Simulation summary

DFT-PBE predicts that the (11-20) facet of trigonal MgCdZnO3 (P3m1) (8.4 Å film) has a conduction band minimum below the vacuum level of 4.38 eV.

DFT-HSE06 predicts that the (11-20) surface of GaAl2Sb3 (P3m1) (8.7 Å film) has a conduction band minimum below the vacuum level of 3.85 eV.

DFT-HSE06 gives the (11-20) facet of rhombohedral Cs2TiCl3Br3 (R3m) (14.8 Å film) a conduction band minimum below the vacuum level of 4.35 eV.

r²SCAN+rVV10 gives a 2D slab of trigonal ordered Hf0.75Zr0.25Se2 (P-3m1) (2 layers) a conduction band minimum below the vacuum level of 5.14 eV.